Calculated properties

Q: What does r²SCAN give for Sc$_{3}$MgCu$_{2}$ (space group P4/mmm, no. 123)?
A: The electron-phonon interaction constant λ$_{el}$-ph is 0.53, the proportion of the total e-ph coupling strength λ carried by the three lowest-lying branches is 62 %, the superconducting T$_{c}$ is 0.79 K, the superconducting critical temperature T$_{c}$ (anisotropic calculation) is 1.1 K, the superconducting transition temperature from the McMillan formula is 0.97 K and the Allen–Dynes T$_{c}$ is 1.0 K.

Task: estimate the HSE result for LaNiBi (space group F$\bar{4}$3m, no. 216).
Answer: high-frequency dielectric constant 18.1, refractive index 4.25, birefringence magnitude 0.000, sub-bandgap reflectance 0.383 and electronic polarizability α$_{e}$ 15.3 Å³ per formula unit

Q: What does r²SCAN give for scheelite-type sodium pertechnetate?
A: The first moment of the normalized sodium partial phonon density of states is 137 cm^-1, the first moment of the normalized technetium partial phonon density of states is 291 cm^-1 and the first moment of the normalized oxygen partial phonon density of states is 442 cm^-1.

Q: What does r2SCAN+rVV10 give for InSbS (space group Cm, no. 8) (at 600 K)?
A: The median group velocity v$_{g}$ of the heat carriers in the direction of maximum thermal conductivity is 1.6 km/s and the median phonon lifetime (heat-carrying modes, κ$_{max}$ direction) is 12 ps.

Q: What does r2SCAN + spin-orbit coupling give for hole carriers in B1 holmium phosphide (remark: The undoped crystal's own electrons and holes change the coefficient by 10 μV/K or more up to 10²⁰ per cm³ at 300 K, up to 10²¹ at 600 K and up to 10²¹ at 900 K, and the second set's often at heavier doping and lower temperature too. Those values, of which some even have their sign reversed, hang on the overlap, and on giving electrons and holes the same relaxation time. r2SCAN can close a real gap. In the DFT code and without spin-orbit coupling, HSE06 gives these bands no gap)?
A: The Seebeck coefficient at 600 K and a carrier concentration of 1e+18 cm⁻³ is -9 μV/K, the Seebeck coefficient at 600 K and a carrier concentration of 1e+19 cm⁻³ is -9 μV/K, the Seebeck coefficient at 600 K and a carrier concentration of 1e+20 cm⁻³ is -6 μV/K and the Seebeck coefficient at 600 K and a carrier concentration of 1e+21 cm⁻³ is 19 μV/K.

Task: estimate the r2SCAN+U result for Rb$_{2}$MnU$_{3}$O$_{11}$ (space group R$\bar{3}$c, no. 167) (at 300 K).
Answer: lattice thermal conductivity κ$_{L}$ 2.3 W/mK, phonon thermal conductivity of the isotopically pure crystal 2.3 W/mK, polycrystalline lattice thermal conductivity (100 nm grain size) 1.8 W/mK, lattice contribution to the thermal diffusivity 1.0 mm²/s, ρc_v 2.27 MJ/(m³ K) and specific-heat-weighted anharmonic phonon linewidth in percent of frequency 2.9

Q: What does r2SCAN+rVV10 give for RbLaSeS (space group R3m, no. 160) (at 300 K)?
A: The lattice thermal conductivity κ$_{L}$ is 3.1 W/mK, the phonon thermal conductivity of the isotopically pure crystal is 3.1 W/mK, the polycrystalline lattice thermal conductivity (100 nm grain size) is 2.3 W/mK, the lattice contribution to the thermal diffusivity is 2.4 mm²/s, the ρc_v is 1.25 MJ/(m³ K) and the specific-heat-weighted anharmonic phonon linewidth in percent of frequency is 1.5.

Q: What does r²SCAN give for GaAlTeO6 (space group P42nm) (at 300 K)?
A: The phonon frequency below which 50% of the heat is carried for a grain size of 100 nm is 132 cm^-1 and the phonon frequency below which 90% of the heat is carried for a grain size of 100 nm is 293 cm^-1.

Q: What does r²SCAN give for sodium monophosphide (NaP) (space group P2$_{1}$2$_{1}$2$_{1}$, no. 19) (at 300 K)?
A: The median phonon MFP for thermal transport is 5.9 nm, the median heat-carrier speed is 2.1 km/s and the median lifetime of the phonons responsible for heat conduction is 2.8 ps.

Q: What does HSE06 + spin-orbit coupling give for electrons in Ba2MgC6O6N6 (space group R-3)?
A: The Seebeck coefficient at 600 K and a carrier concentration of 1e+18 cm⁻³ is -734 μV/K, the Seebeck coefficient at 600 K and a carrier concentration of 1e+19 cm⁻³ is -536 μV/K, the Seebeck coefficient at 600 K and a carrier concentration of 1e+20 cm⁻³ is -338 μV/K and the Seebeck coefficient at 600 K and a carrier concentration of 1e+21 cm⁻³ is -150 μV/K.

Task: estimate the r²SCAN result for CaPdVO$_{5}$ (space group P$\bar{1}$, no. 2).
Answer: F$_{vib}$ including zero-point energy at 50 K 68 meV atom⁻¹, F$_{vib}$ including zero-point energy at 100 K 66 meV atom⁻¹, F$_{vib}$ including zero-point energy at 200 K 56 meV atom⁻¹, F$_{vib}$ including zero-point energy at 298 K 39 meV atom⁻¹, F$_{vib}$ including zero-point energy at 600 K -50 meV atom⁻¹ and F$_{vib}$ including zero-point energy at 1000 K -223 meV atom⁻¹

Task: estimate the r²SCAN result for HfCrSi (space group Pnma).
Answer: first moment of the normalized hafnium partial phonon density of states 126 cm^-1, first moment of the normalized chromium partial phonon density of states 214 cm^-1 and first moment of the normalized silicon partial phonon density of states 336 cm^-1